formula & space group & functional & compression modulus [GPa] \\
\hline
ordered K$_{0.5}$Rb$_{0.5}$GaF$_{3}$ & P1, triclinic & PET-MAD-S 1.6 (machine-learned potential) & 24 \\
ordered ZnTe$_{0.75}$Se$_{0.25}$ & P$\bar{4}$3m, cubic & Stillinger-Weber (force field) & 64 \\
Cu$_{3}$SbS$_{4}$ & P$\bar{4}$3m, cubic & DFT (PBEsol) & 82 \\
InAlPBi & P-4m2 & DFT (PBEsol) & 53 \\
AlInBAs3 & P3m1 & DFT (PBEsol) & 73 \\
AlTa$_{3}$Zr$_{2}$ & Cmmm, orthorhombic & DFT (PBEsol) & 149 \\
IrRuHfSi$_{2}$ & I$\bar{4}$m2, tetragonal & r2SCAN meta-GGA & 221 \\
InTiHfN & P$\bar{3}$m1, trigonal & DFT (PBEsol) & 152 \\